Calculated properties

Formula; Case; Method; Remark; Nuclear quadrupole coupling constant C_Q of ¹⁷O [MHz]
amorphous InGaZnO4 generated with a cooling rate of 270 K/ps; "O atom (bonded to 1 In, 1 Ga and 1 Zn; 3.30 Å from the defect) at an O vacancy holding two H (charge +2; as one H on metal and a hydroxyl; the missing O was bonded to 1 In, 1 Ga and 2 Zn; nearest metals Ga at 1.8 Å, In at 2.1 Å, Zn at 2.4 Å, Zn at 2.5 Å and In at 3.5 Å)"; HSE06 on r2SCAN geometries; "such values missed their lab check; a learned potential made the glass"; 5.98